When one impact of a neutral 5 eV F atom on bare monoclinic HfO2(-111) (incident along the normal, aimed at a point 0.1 Å from the highest Hf atom, on a line that passes 1.69 Å from O at the top and 0.10 Å from Hf 0.9 Å below the top, slab at 0 K) is calculated with r2SCAN molecular dynamics (remark: not checked against measurements; one trajectory, not a mean), the number of target bonds broken and not re-formed is 0.00.